First-principles data

* Al4MgPd3Y2 (space group P-4m2), neutral yttrium vacancy, 40-atom supercell, elemental reference states: DFT-PBEsol formation energy 3.71 eV
* Pd2AgS3 (space group P-3m1), Se substituting for S, 1 in 18: HISS calculated maximum bandgap in the neighbourhood of the Fermi energy 0.892 eV, calculated E_LUMO − E_HOMO 0.892 eV
* Mn5Si3 (space group P63/mcm), Sb substituting for Si, 8.33% Sb: DFT-r2SCAN spin polarisation near the Fermi level -24.74 %, largest local spin magnetic moment μ_spin 3.473 μB
* Pd5Ag2 (space group C2/c), (001) surface, 7.1 Å film: DFT-HSE06 WF 4.63 eV
* AlGdO3 (space group Imma), substitutional nitrogen impurity at the oxygen site (5-fold site), substituted fraction x = 1/24: DFT-PBEsol a-axis length 5.222 Å, b 7.460 Å, lattice parameter c 5.285 Å, average distance from the dopant site to its 2 nearest neighbors 1.939 Å, lattice volume change on a per-atom basis 0.511 %
* AlFe3Ni4 (space group C2/m), substitutional germanium impurity at the aluminum site, substituted fraction x = 1/4: DFT-PBEsol ΔE_sub 0.50 eV
* In4NPAs2 (space group Pmm2), Sn substituting for In (next to 1 N), 1 in 16: DFT-PBEsol ΔE_sub 0.32 eV
* B2C2Y(101) slab (space group I4/mcm), 12.7 Å thick film: DFT-r2SCAN mean NN distance 1.715 Å, slab thickness d between the centres of the outermost atoms 11.36 Å, minimum nearest-neighbour distance 1.405 Å
* CoTa2 (space group I4/mcm), substitutional tungsten impurity at the tantalum site, substituted fraction x = 1/16: BEEF-vdW ΔE_sub 0.37 eV
* reidite (O4SiZr) (space group I41/a), substitutional magnesium impurity at the zirconium site, substituted fraction x = 1/8: DFT-HSE06 ΔE_sub 9.30 eV
* CaO3Zr(0001) slab (space group R-3), 10.1 Å thick film: DFT (LDA) (remark: doubtful: it includes the strain energy of another functional's geometry) E_surf 1.10 J m-2
* HgSeSn(11-20) slab (space group P3m1), 4.1 Å thick film: DFT-HSE06 calculated E_g 1.63 eV
* Hf2Au8Zn (space group C2/m), neutral Au-on-Hf antisite, 33-atom cell, from the pure elements: DFT-HSE06 (remark: doubtful: it includes the strain energy of another functional's geometry) formation energy 2.12 eV
* Mo4Sc3(100) slab (space group I4/mmm), 4.8 Å thick film: DFT-PBEsol N(E) within ~0.2 eV of E_F 1.540 states/eV per atom
* NiO6Y2Zn(11-20) slab (space group R-3), 10.9 Å thick film: HISS calculated E_g 2.63 eV
* Mo2Se8VW (space group P3m1), substitutional tantalum impurity at the molybdenum site (site 2 of 2), substituted fraction x = 1/6: DFT-r2SCAN N(E) within ~0.4 eV of E_F 0.199 states/eV per atom, spin polarisation near the Fermi level -3.80 %, net spin magnetic moment per cell 2.964 μB, largest local spin magnetic moment μ_spin 1.103 μB
* AlC2Hf4Se(11-20) slab (space group P-6m2), 5.0 Å thick film: DFT (LDA) WF 3.66 eV
* AuI6Tl (space group C2/m): DFT-r2SCAN average volume per atom 42.5 Å3/atom
* As2Ga3P(110) slab (space group C2221), 5.3 Å thick film: HISS+SOC (remark: doubtful: the cells may differ in a second way, such as a distortion that only some of them made, so their differences needn't come from the stated change) calculated lowest direct bandgap 2.175 eV
* CdF6Zr(001) slab (space group Fm-3m), 12.7 Å thick film: HSEsol electron affinity 3.64 eV
* Pt5Au (space group P4/mmm), (110) surface, 7.9 Å film: DFT-HSE06 N(E) within ~0.2 eV of E_F 0.849 states/eV per atom
* In7Te (space group Fm-3m), neutral In interstitial, 32-atom cell, Te-rich: DFT-PBEsol formation energy 0.90 eV
* BiInS2(100) slab (space group P21/m), 12.5 Å thick film: SG4 (remark: doubtful: it includes the strain energy of another functional's geometry) E_surf 0.22 J m-2
* AsB5P2Sb2(010) slab (space group Imm2), 3.4 Å thick film: DFT-HSE06 calculated lowest direct bandgap 1.581 eV
* In3Ga3SeTe5 (space group Cm), Al substituting for Ga (site 2 of 3), 1 in 9: r²SCAN+D3(BJ) a-axis length 18.16 Å, b 4.140 Å, lattice parameter c 10.68 Å, average distance from the dopant site to its 4 nearest neighbors 2.591 Å, lattice volume change on a per-atom basis 0.131 %
* AcO6ScTe (space group P312), neutral oxygen vacancy, 27-atom supercell, elemental reference states: DFT (LDA) (remark: doubtful: it includes the strain energy of another functional's geometry) formation energy 3.59 eV
* Co2Si2Y(100) slab (space group I4/mmm), 7.7 Å thick film: DFT-r2SCAN mean NN distance 2.360 Å, slab thickness d between the centres of the outermost atoms 6.032 Å, minimum nearest-neighbour distance 2.194 Å
* GeHgSe(100) slab (space group Pmn21), 9.7 Å thick film: DFT-r2SCAN valence band maximum below the vacuum level 5.20 eV
* Sn2Ge2S3Se5 (space group Pm), sheet, 1 layer: r²SCAN+rVV10 (remark: doubtful) electron affinity 5.70 eV
* ordered InP0.25As0.75 (space group Pmn21): DFT-PBEsol modulus of rigidity (Hill average) 27.34 GPa, VRH-averaged elastic modulus E 70.90 GPa, polycrystalline Poisson's ratio ν (Hill average) 0.297, empirically estimated Vickers hardness 4.128 GPa, longitudinal wave velocity of the polycrystalline aggregate 4.184 km/s, polycrystalline transverse sound velocity 2.250 km/s
* α-Rb2Te (space group Pnma), (110) surface, 9.4 Å film: DFT-PBEsol calculated lowest direct bandgap 1.627 eV
* MgPdGa, (10-10) film, about 8 Å thick (on the ordered crystal's own axes), with In for the outermost Ga: BLYP calculated E_g 0.00 eV